Within r²SCAN-L, V3Cr3Ge2 (R32) is found to have an electronic DOS in a window of about ±0.2 eV centered on the Fermi energy of 0.505 states/eV per atom. CdIn4Sb4Se (R3m) was studied in PET-MAD-S 1.6 (machine-learned potential), where its ΔHf equals -0.32 eV/atom. NaCl-type lutetium bismuthide (uniaxial strain ε = -1.5% along [001]) was studied in PBEsol, where its electronic DOS in a window of about ±0.2 eV centered on the Fermi energy equals 0.153 states/eV per atom, its mean magnitude of the group velocity on the Fermi surface equals 7.758 10⁵ m/s, its energy relative to the unstrained structure equals 3.371 meV atom⁻¹ and its uniaxial tensile stress (negative in compression) equals -2.459 GPa. Within PET-OMat-S (machine-learned potential), BSiSbN4 (R3) (remark: without LO-TO splitting) is found to have a highest phonon wavenumber at q = 0 (without LO–TO splitting) of 1195 1/cm.